Calculations on KAlSeS (space group P1̄, No. 2) (P1̄ site ordering, fraction of unlike pairs = 43%) with PBEsol yield an electron effective mass of 0.29 mₑ.
With mBEEF, we obtain for Ca₂BiNbO₆ (space group C2/m, No. 12) ([010] axis strained by -3%, remaining dimensions unchanged) (remark: doubtful) an electron effective mass of 0.48 mₑ.
With r²SCAN, we obtain for CsBaBi (space group P4/nmm, No. 129) (under an applied pressure of 3 GPa) (remark: doubtful) an electron effective mass of 0.95 mₑ.
With LDA, we obtain for GeS₂ (space group I4̄2d, No. 122) ((100) biaxial strain, ε = -1%) an electron effective mass of 0.62 mₑ.